Computed values

HSE06 ΔSCF on r2SCAN geometries run on InGaZnO4 quenched into the amorphous state at 3 K ps⁻¹, O atom (neighbours Ga at 1.81 Å (which has 4 O), Zn at 1.89 Å (3 O), Zn at 1.97 Å (4 O); 2.97 Å from the defect) at an O vacancy holding one H (charge +1; as H on metal; the missing O was bonded to 2 Ga and 2 Zn; nearest metals Zn at 1.6 Å, Zn at 2.2 Å, Ga at 2.3 Å, Ga at 2.6 Å and Ga at 3.5 Å) (remark: not checked against measurements; a learned potential made the glass; without the cell's charged background, about 0.2 eV higher per unit of positive charge) finished: O 1s core-level shift (CLS) from the mean O binding energy in the pristine film = -0.59 eV
r2SCAN ΔSCF on HSE06 geometries run on Si(001)/SiO2/HfO2 stack, O atom (bonded to 2 Si at 1.65 to 1.66 Å with an angle of 141°; 2.1 Å from the defect's centre; 0.1 Å into the Si from the Si/SiO2 interface at the channel's upper face) at a Si dangling bond (backed by two Si and one O) with added F (charge 0; 0.2 Å into the Si from the Si/SiO2 interface at the channel's upper face) in a stack (remark: atoms' shifts narrowly missed their lab check; one small model of the interface) finished: O 1s core-level shift (CLS) referenced to the same atom in the defect-free cell = 0.17 eV
r2SCAN ΔSCF on HSE06 geometries run on all-amorphous HfO2-on-Al2O3 stack, O atom (bonded to 1 Al at 1.76 Å and 3 Hf at 1.98 to 2.77 Å; 2.2 Å from the defect's centre; 0.3 Å into the amorphous HfO2 from the interface) at an O vacancy (charge 0; 0.5 Å into the amorphous Al2O3 from the interface) in a stack (remark: atoms' shifts narrowly missed their lab check; one small model of the interface) finished: ΔBE(O 1s) vs. the interior mean of defect-free amorphous HfO2 = 0.57 eV
r2SCAN ΔSCF on HSE06+D3(BJ) geometries run on amorphous Al2O3/monolayer WSe2 stack, O atom (bonded to 2 H at 0.96 to 1.01 Å and 1 Al at 1.91 Å; 0.9 Å into the amorphous Al2O3 from the interface) in a stack (remark: atoms' shifts narrowly missed their lab check; one small model of the interface) finished: oxygen 1s binding energy minus its average over the interior of the amorphous Al2O3 layer = 2.14 eV
r2SCAN ΔSCF run on orthorhombic Hf0.5Zr0.5O2 slab between the (111) surfaces of two TiN electrodes, O atom (bonded to 2 Hf at 2.13 to 2.62 Å and 3 Ti at 2.17 to 2.19 Å; 1.3 Å outside the electrode's outer plane that the polarization points away from) in a stack (remark: atoms' shifts narrowly missed their lab check; one small model of the interface; the stack's own moments are left out; the shift's zero is unsure by a few tenths of an eV) finished: O 1s core-level shift (CLS) from the BE averaged over sites in orthorhombic Hf0.5Zr0.5O2 between 3 and 5.5 Å from the metal = -0.14 eV
PBEsol ΔSCF on r2SCAN geometries run on alpha-quartz silicon(IV) oxide (P3221), Sn-vacancy pair (Sn_Si–V_O), charge 0, atom: O with 1 Si at 1.60 Å and 1 Sn at 1.97 Å, 2.0 Å from the defect (remark: such values missed their lab check) finished: O 1s core-level shift relative to the perfect crystal = -1.24 eV
r2SCAN ΔSCF run on amorphous In-Ga-Zn oxide (In:Ga:Zn = 4:1:1), O atom (of a hydroxyl; neighbours Ga at 1.84 Å (which has 4 O), In at 2.20 Å (6 O); H at 0.967 Å; 0.97 Å from the defect) at interstitial H (charge -1; as a hydroxyl; nearest metals Ga at 2.5 Å, Zn at 2.7 Å, In at 2.7 Å, Zn at 3.1 Å and In at 3.2 Å) (remark: a learned potential made the glass; it may ionize in a larger cell; metals trap two of the electrons, and in HSE06 such forms are almost never as stable as charge +1; without the cell's charged background, about 0.2 eV higher per unit of positive charge) finished: O 1s core-level shift (CLS) from the mean O binding energy in the pristine film = 1.99 eV
HSE06 ΔSCF on r2SCAN geometries run on MgO (magnesium monoxide) (Fm-3m), vacancy on the O sublattice (V_O), charge +2, atom: O with 6 Mg at 2.06 to 2.19 Å, 2.9 Å from the defect (remark: such values missed their lab check) finished: O 1s core-level shift relative to the perfect crystal = 0.89 eV
HSE06 ΔSCF on r2SCAN geometries run on monoclinic HfO2 (P21/c), Si on Hf's site next to interstitial O, charge 0, on the O site with 4 Hf at 2.14 to 2.25 Å, atom: O with 1 O at 1.44 Å, 1 Si at 1.83 Å and 2 Hf at 2.30 to 2.74 Å, part of the defect (remark: such values missed their lab check) finished: O 1s core-level shift with respect to the site-averaged pristine bulk value = 2.76 eV
r2SCAN ΔSCF run on am-In2O3, O atom (neighbours In at 2.07 Å (which has 5 O), In at 2.17 Å (6 O), In at 2.24 Å (6 O); 2.66 Å from the defect) at an O vacancy (charge +2; the missing O was bonded to 4 In; nearest metals In at 2.1 Å, In at 2.2 Å, In at 2.3 Å, In at 2.7 Å and In at 3.5 Å) (remark: not checked against measurements; a learned potential made the glass; the structure isn't a minimum in HSE06; includes a lasting rearrangement of the glass; without the cell's charged background, about 0.2 eV higher per unit of positive charge) finished: O 1s core-level shift (CLS) from the mean O binding energy in the pristine film = 0.12 eV
r2SCAN ΔSCF run on alpha-aluminium oxide (R-3c), interstitial N atom (N_i), charge -1, atom: O with 1 N at 1.50 Å and 2 Al at 1.81 to 1.88 Å, 1.5 Å from the defect (remark: such values missed their lab check) finished: O 1s core-level shift relative to the perfect crystal = -0.81 eV, initial-state component of the oxygen 1s XPS chemical shift, referenced to the defect-free host = -0.59 eV, final-state contribution to the O 1s core-level shift relative to the perfect crystal = -0.22 eV
r2SCAN ΔSCF run on amorphous In-Ga-Zn oxide (In:Ga:Zn = 5:1:3), O atom (neighbours In at 2.13 Å (which has 5 O), Zn at 2.14 Å (5 O), In at 2.19 Å (6 O), In at 2.41 Å (6 O); 3.87 Å from the defect) at interstitial H (charge -1; as H on metal; nearest metals In at 2.0 Å, In at 2.1 Å, In at 2.3 Å, Zn at 2.8 Å and Ga at 3.4 Å) (remark: not checked against measurements; a learned potential made the glass; usually not the lowest form at this charge; without the cell's charged background, about 0.2 eV higher per unit of positive charge) finished: O 1s core-level shift (CLS) from the mean O binding energy in the pristine film = -0.62 eV
HSE06 ΔSCF on r2SCAN geometries run on amorphous oxide of Ga and Zn in the atomic ratio 1:2, O atom (neighbours Zn at 1.87 Å (which has 4 O), Zn at 1.89 Å (4 O), Zn at 2.01 Å (3 O), Zn at 2.16 Å (4 O); 2.58 Å from the defect) at an O vacancy holding one H (charge -1; as H on metal; the missing O was bonded to 2 Ga and 1 Zn; nearest metals Ga at 1.6 Å, Ga at 1.7 Å, Zn at 2.1 Å, Zn at 2.6 Å and Zn at 3.5 Å) (remark: not checked against measurements; a learned potential made the glass; metals trap two of the electrons, and in HSE06 such forms are almost never as stable as charge +1; without the cell's charged background, about 0.2 eV higher per unit of positive charge) finished: O 1s core-level shift (CLS) from the mean O binding energy in the pristine film = -0.49 eV
r2SCAN ΔSCF run on metal-insulator-metal stack (amorphous HfO2, TiN(001) electrodes), O atom (bonded to 2 Hf at 1.91 to 2.03 Å with an angle of 126°; 4.3 Å into the amorphous HfO2 from the electrode's outer plane) in a stack (remark: atoms' shifts narrowly missed their lab check; one small model of the interface; the stack has a lower, rebuilt form; the shift's zero is unsure by a few tenths of an eV) finished: O 1s CLS vs. mean BE in a-HfO2 at 3–5.5 Å from the metal = -0.64 eV
HSE06 ΔSCF on r2SCAN geometries run on Si2N2O (Cmc21), B on Si's site next to a vacancy of N, charge 0, atom: O with 1 B at 1.38 Å and 1 Si at 1.65 Å, 1.4 Å from the defect (remark: such values missed their lab check) finished: O 1s core-level shift relative to the perfect crystal = 0.29 eV
HSE06 ΔSCF on r2SCAN geometries run on amorphous In-Ga-Zn-O (In:Ga:Zn = 1:2:1), O atom (neighbours Ga at 1.85 Å (which has 4 O), Ga at 1.85 Å (4 O), Ga at 2.04 Å (6 O); 2.68 Å from the defect) at an O vacancy (charge +2; the missing O was bonded to 2 In and 1 Ga; nearest metals In at 2.4 Å, Ga at 2.6 Å, Ga at 2.8 Å, In at 3.0 Å and Ga at 3.2 Å) (remark: not checked against measurements; a learned potential made the glass; without the cell's charged background, about 0.2 eV higher per unit of positive charge) finished: O 1s core-level shift (CLS) from the mean O binding energy in the pristine film = 0.64 eV
LAK ΔSCF on r2SCAN geometries run on amorphous In-Ga-Zn-O (In:Ga:Zn = 1:3:6), O atom (neighbours Ga at 1.83 Å (which has 4 O), Zn at 1.85 Å (3 O), Zn at 1.94 Å (3 O); 2.5 Å from the defect) at an O vacancy holding one H (charge +1; as H on metal; the missing O was bonded to 2 Ga and 1 Zn; nearest metals Ga at 1.8 Å, Zn at 2.3 Å, Ga at 2.3 Å, Zn at 3.1 Å and Ga at 3.1 Å) (remark: not checked against measurements; a learned potential made the glass; without the cell's charged background, about 0.2 eV higher per unit of positive charge) finished: O 1s core-level shift (CLS) from the mean O binding energy in the pristine film = 0.33 eV
HSE06 ΔSCF on r2SCAN geometries run on amorphous oxide of Ga and Zn in the atomic ratio 2:1, O atom (neighbours Ga at 1.83 Å (which has 5 O), Zn at 1.83 Å (4 O), Ga at 1.85 Å (4 O); 2.98 Å from the defect) at an O vacancy holding one H (charge +1; as H on metal; the missing O was bonded to 3 Ga; nearest metals Ga at 1.9 Å, Ga at 2.4 Å, Ga at 2.6 Å, Ga at 3.0 Å and Zn at 3.3 Å) (remark: not checked against measurements; a learned potential made the glass; includes a lasting rearrangement of the glass; without the cell's charged background, about 0.2 eV higher per unit of positive charge) finished: O 1s core-level shift (CLS) from the mean O binding energy in the pristine film = -0.69 eV
r2SCAN ΔSCF on HSE06 geometries run on monoclinic HfO2(001) on amorphous SiO2, O atom (bonded to 1 H at 0.97 Å and 2 Hf at 2.06 to 2.17 Å; bonded to the added H; 0.5 Å into the monoclinic HfO2 from the interface) at an O vacancy with added 2 H (charge +4; 0.9 Å into the amorphous SiO2 from the interface) in a stack (remark: atoms' shifts narrowly missed their lab check; one small model of the interface; includes a wider rearrangement of the stack; atoms move off their sites; the passivant doesn't stay bonded at the defect; the defect has rebonded away from its first site) finished: O 1s core-level shift (CLS) referenced to the same atom in the defect-free cell = 1.98 eV
LAK ΔSCF on r2SCAN geometries run on amorphous In-Ga-Zn-O (In:Ga:Zn = 2:3:1), O atom (of a hydroxyl; neighbours Ga at 2.01 Å (which has 5 O), Ga at 2.10 Å (5 O), Ga at 2.17 Å (5 O); H at 0.969 Å; 0.97 Å from the defect) at an O vacancy holding two H (charge +2; as one H on metal and a hydroxyl; the missing O was bonded to 1 In and 2 Ga; nearest metals Ga at 2.0 Å, In at 2.0 Å, Ga at 2.5 Å, Zn at 3.5 Å and Ga at 3.5 Å) (remark: a learned potential made the glass; without the cell's charged background, about 0.2 eV higher per unit of positive charge) finished: O 1s core-level shift (CLS) from the mean O binding energy in the pristine film = 1.45 eV
r2SCAN ΔSCF run on amorphous oxide of In and Zn in the atomic ratio 1:3, O atom (of a hydroxyl; neighbours Zn at 2.09 Å (which has 4 O), In at 2.24 Å (6 O), In at 2.26 Å (6 O); H at 0.976 Å; 0.98 Å from the defect) at interstitial H (charge -1; as a hydroxyl; nearest metals Zn at 2.2 Å, Zn at 2.3 Å, In at 2.5 Å, In at 2.6 Å and In at 2.6 Å) (remark: a learned potential made the glass; it may ionize in a larger cell; metals trap two of the electrons, and in HSE06 such forms are almost never as stable as charge +1; includes a lasting rearrangement of the glass; without the cell's charged background, about 0.2 eV higher per unit of positive charge) finished: O 1s core-level shift (CLS) from the mean O binding energy in the pristine film = 0.87 eV
r2SCAN ΔSCF on HSE06 geometries run on SiO2/Si(001) (model 3), O atom (bonded to 2 Si at 1.56 to 1.75 Å with an angle of 136°; 2.3 Å from the defect's centre; 3.1 Å into the amorphous SiO2 from the interface) at interstitial H (charge -1; 4.5 Å into the amorphous SiO2 from the interface) in a stack (remark: atoms' shifts narrowly missed their lab check; one small model of the interface) finished: ΔBE(O 1s) vs. the interior mean of defect-free amorphous SiO2 = -2.68 eV
r2SCAN ΔSCF run on Mo(110)/a-Al2O3/Mo(110) (+6.2 O/nm²), O atom (bonded to 1 Al at 1.83 Å and 4 Mo at 2.21 to 2.54 Å; 1.2 Å outside the electrode's outer plane) in a stack (remark: atoms' shifts narrowly missed their lab check; one small model of the interface; the stack has a lower, rebuilt form; the shift's zero is unsure by a few tenths of an eV) finished: O 1s CLS vs. mean BE in a-Al2O3 at 3–5.5 Å from the metal = -1.06 eV
RPBE ΔSCF on r2SCAN+rVV10 geometries run on adsorbate-free Mo(110), O atom (bonded to C; one of 3 alike) of intact adsorbed Mo(CO)6, coverage 0.89 per nm² (remark: not checked against measurements; partly dissociated, with a bond stretched by over 18%; a charge-transfer final state, so the main line may lie higher) finished: O 1s binding energy plus the adsorbate-free surface's work function, minus the 1s binding energy of O bonded to C in gaseous hexacarbonylmolybdenum = -2.55 eV
r2SCAN ΔSCF run on amorphous In-Ga-Zn oxide (In:Ga:Zn = 1:3:2), O atom (neighbours Ga at 1.87 Å (which has 4 O), In at 2.08 Å (5 O), In at 2.48 Å (6 O)), defect-free, quenched sample 1 (remark: not checked against measurements; a learned potential made the glass) finished: O 1s core-level shift (CLS) from the mean O binding energy in the pristine film = -0.76 eV
LAK ΔSCF on r2SCAN geometries run on amorphous oxide of In and Zn in the atomic ratio 2:1, O atom (neighbours Zn at 2.10 Å (which has 4 O), In at 2.13 Å (5 O), In at 2.15 Å (6 O), In at 2.21 Å (6 O)), defect-free, quenched sample 2 (remark: not checked against measurements; a learned potential made the glass) finished: O 1s core-level shift (CLS) from the mean O binding energy in the pristine film = 0.22 eV
HSE06 ΔSCF on r2SCAN geometries run on rutile germanium oxide (P42/mnm), Hf-for-Ge substitution (Hf_Ge), charge 0, atom: O with 2 Ge at 1.86 to 1.87 Å and 1 Hf at 2.03 Å, 2.0 Å from the defect (remark: such values missed their lab check) finished: O 1s core-level shift relative to the perfect crystal = -0.29 eV